| Compound | Symmetry | Case | Functional | Ionization potential [eV] |
|---|---|---|---|---|
| ordered PbZr₀.₅Ti₀.₅O₃(010) surface | Amm2, orthorhombic | 16.0 Å film | HSEsol | 6.21 |